Simulation summary

Calculations on the (100) surface of YCoSn (space group Pnma) (3.6 Å film) with r2SCAN meta-GGA yield an ionization potential (IP) of 3.46 eV.
With DFT (PBEsol), we obtain for a (0 1 0)-oriented surface of monoclinic FrRbCu2Te2 (space group Cm) (slab thickness = 6.5 Å) an ionization potential (IP) of 3.81 eV.
Calculations on a (0 1 0)-oriented surface of monoclinic Ag2HgSiSeTe3 (space group Cm) (slab thickness = 4.4 Å) with r2SCAN meta-GGA yield an ionization potential (IP) of 5.33 eV.
Calculations on a (11-20)-oriented surface of rhombohedral PbSnTe2 (space group R3m) (slab thickness = 6.6 Å) with r2SCAN meta-GGA yield an ionization potential (IP) of 4.58 eV.
With DFT (PBEsol), we obtain for a (0 1 0)-oriented surface of orthorhombic MgVO3 (space group Cmcm) (slab thickness = 5.1 Å) an ionization potential (IP) of 4.29 eV.
Calculations on a (1 1 0)-oriented surface of tetragonal ZnHfN2 (space group I-42d) (slab thickness = 5.0 Å) with HSE06 hybrid DFT yield an ionization potential (IP) of 4.33 eV.
Calculations on an isolated sheet of monoclinic ordered MoS0.5Te1.5 (space group C2/m) (1-layer-thick film) with HLE17 (remark: doubtful) yield an ionization potential (IP) of 6.47 eV.
With r2SCAN+SOC, we obtain for the (110) surface of ZrSnTe4 (space group Imma) (14.0 Å film) an ionization potential (IP) of 5.41 eV.
With r2SCAN meta-GGA, we obtain for a (11-20)-oriented surface of trigonal Cs2LiIrBr6 (space group P-3m1) (slab thickness = 11.2 Å) an ionization potential (IP) of 5.41 eV.
With HSE12, we obtain for a sheet of ScInS3 an ionization potential (IP) of 7.32 eV.
With rev-vdW-DF2, we obtain for a (0 1 0)-oriented surface of monoclinic InGaNAs (space group Cm) (slab thickness = 3.7 Å) an ionization potential (IP) of 5.35 eV.
With HSE06 hybrid DFT, we obtain for a (1 0 0)-oriented surface of orthorhombic CuInS2 (copper indium sulfide) (space group Pnma) (slab thickness = 19.2 Å) an ionization potential (IP) of 6.47 eV. Measurements on CuInS2 (I-42d) find an ionisation energy of 5.05 eV.
With HSE06+D3(BJ), we obtain for a sheet of CaThI6 (space group C2/m) (3 layers) an ionization potential (IP) of 7.06 eV.
Calculations on an isolated sheet of rhombohedral Nb2Mo2O11 (space group R-3m) (2L) with DFT (PBEsol) yield an ionization potential (IP) of 8.74 eV.
Calculations on a (1 0 0)-oriented surface of tetragonal ordered Cd0.4Hg0.4Zn0.2S (space group I-4m2) (slab thickness = 6.1 Å) with r2SCAN meta-GGA yield an ionization potential (IP) of 5.86 eV.
With HSE06 hybrid DFT, we obtain for a (0 1 0)-oriented surface of orthorhombic ordered Cs0.5Rb0.5PbBi (space group Imm2) (slab thickness = 14.0 Å) an ionization potential (IP) of 3.72 eV.
Calculations on the (010) surface of AgInSeTe (space group Cc) (4.4 Å film) with r2SCAN meta-GGA yield an ionization potential (IP) of 5.94 eV.
With MS1, we obtain for a sheet of ScSbSeTe2 (space group C2/m) (2 layers) an ionization potential (IP) of 5.23 eV.
With HISS+SOC, we obtain for a (11-20)-oriented surface of rhombohedral ordered Cd0.2Zn0.8S0.4Te0.6 (space group R3m) (slab thickness = 6.2 Å) an ionization potential (IP) of 6.17 eV.
Calculations on an isolated sheet of monoclinic As2O3 (arsenic trioxide) (space group P21) (1-layer-thick film) with HSE12 yield an ionization potential (IP) of 7.07 eV.
Calculations on a (1 0 1)-oriented surface of tetragonal LiCl (lithium chloride) (space group P42/mnm) (slab thickness = 10.1 Å) with DFT (PBEsol) yield an ionization potential (IP) of 7.38 eV.
With DFT (PBEsol), we obtain for the (11-20) surface of MgCd3S2Se2 (space group R3m) (6.3 Å film) an ionization potential (IP) of 5.80 eV.
With DFT (PBEsol), we obtain for a (1 0 0)-oriented surface of tetragonal Li2AcBS4 (space group I-42m) (slab thickness = 12.6 Å) an ionization potential (IP) of 5.98 eV.
Calculations on the (100) surface of K2HgGeSe4 (space group I-42m) (15.9 Å film) with r2SCAN+SOC yield an ionization potential (IP) of 5.68 eV.
With HSE06 hybrid DFT, we obtain for a (1 0 0)-oriented surface of orthorhombic CdZn2Te3 (space group Cmc21) (slab thickness = 6.6 Å) an ionization potential (IP) of 6.10 eV.
Calculations on a (11-20)-oriented surface of trigonal ULa2O6 (space group P-3m1) (slab thickness = 5.9 Å) with r2SCAN+rVV10 yield an ionization potential (IP) of 5.65 eV.
Calculations on a film with its surfaces parallel to the (100) planes of InAlO3 (≈10-Å-thick layer with the outermost O substituted by S, indices in the ordered crystal's lattice basis) with HSE06 hybrid DFT yield an ionization potential (IP) of 7.29 eV.
With DFT-LDA, we obtain for a (0 0 1)-oriented surface of wolframite-type magnesium molybdate (space group P2/c) (slab thickness = 9.8 Å) an ionization potential (IP) of 8.32 eV.
With HSE06+D3, we obtain for an isolated sheet of rhombohedral HfZr2S3Se3 (space group R3) (1-layer-thick film) (remark: doubtful) an ionization potential (IP) of 6.46 eV.
Calculations on a (11-20)-oriented surface of trigonal In4N3As (space group P3m1) (slab thickness = 3.7 Å) with r2SCAN meta-GGA yield an ionization potential (IP) of 5.46 eV.
With DFT-LDA, we obtain for the (110) surface of LiCaCoH6 (space group F-43m) (4.7 Å film) an ionization potential (IP) of 4.92 eV.
With r2SCAN+rVV10, we obtain for a sheet of 2H-CdI2 (space group P-3m1) (3 layers) an ionization potential (IP) of 6.60 eV.